r2SCAN gives Mo9Ge (space group P4/nmm, no. 129) a mass density of 10.01 g/cc, a decomposition energy ΔEd (compound minus competing phases) of 53 meV/atom, a cohesive energy of 5.46 eV atom⁻¹ and a DOS at EF of 0.39 per eV per atom. r2SCAN gives Mo2Hf3C4 (space group C2/m, no. 12) a volume of 12.8 Å^3/atom. r2SCAN+rVV10 gives InPtTi (space group F-43m, no. 216) a highest magnetic moment on any atom of 0.66 μB, a μ0M of 0.20 T, an absolute value of the spin polarization at EF of 100 % and an energy advantage of parallel spin alignment over the best alternative arrangement of 40 meV per magnetic atom. r2SCAN gives Ni2VAl (space group Fm-3m) a ΔHf of -0.40 eV atom⁻¹.